Calculated properties

bare WC(0001), ending in W versus amorphous SiO2 with 4.1 OH per nm², initial uptake of MoCl5 after the inhibitor aniline (100 Pa; a full layer wherever it stays), precursor at 10 Pa
functional: transition-state theory on optB88-vdW//r2SCAN+rVV10 (no better than guessing on published processes)
remark: r2SCAN+rVV10 missed its lab check on sticking probabilities; first steps on ideal surfaces, not a film's selectivity; one patch of a glass that a learned potential made; the slab has a lower form; this approach missed its lab check on selectivity; uptake on SiO2 may be too low; uptake on WC(0001) is rough
decades of uptake selectivity, WC(0001) over SiO2, at 250 °C: 0.0
decades of uptake selectivity, WC(0001) over SiO2, at 400 °C: 0.4
decades of uptake selectivity, WC(0001) over SiO2, at 550 °C: 1